Formula, Symmetry, Method, Formation energy [eV/atom]
hexagonal Hf-Cu-Zn compound HfCu2Zn3, P6/mmm, r2SCAN, -0.18
triclinic AmBaHfO6Sr, P-1, r2SCAN, -3.33
cubic Hf-Co-Ni compound Hf2CoNi, Fm-3m, r2SCAN, -0.37
tetragonal V-Cr-Ir compound VCr4Ir5, P4/mmm, r2SCAN, -0.30
cubic Sc-Mg-Cu-Ag compound ScMgCuAg, F-43m, r2SCAN, -0.21
orthorhombic GeLa4Te3, Cmmm, r2SCAN+rVV10, -1.71
monoclinic Cl2GeITl, Cm, r2SCAN+rVV10, -0.85
tetragonal Mo-Rh compound MoRh, P4/mmm, r2SCAN, -0.18
cubic Sc-Ni-Zn compound Sc6Ni7Zn16, Fm-3m, r2SCAN, -0.38
tetragonal CuFSeSn, P4/nmm, r2SCAN, -0.98
KAcSeS, R3m, r2SCAN+rVV10, -2.14
tetragonal BrIO2Sr2Zn, I4mm, r2SCAN+rVV10, -2.31